* rhombohedral Ti4C3N(11-20) (space group R-3m, #166), 7.6 Å slab: DFT (PBEsol) density of states within about 0.2 eV of the Fermi level 0.332 states/eV per atom
* Fe2P-type Pt2Ge(10-10), 11.9 Å slab: PW91 density of states within about 0.2 eV of the Fermi level 0.322 states/eV per atom
* 2H-NbS2, 2D form, 4-layer slab: DFT (r2SCAN) density of states within about 0.2 eV of the Fermi level 0.838 states/eV per atom
* β-Sn-type InSb(100), 8.7 Å slab: r2SCAN+SOC density of states within about 0.2 eV of the Fermi level 0.355 states/eV per atom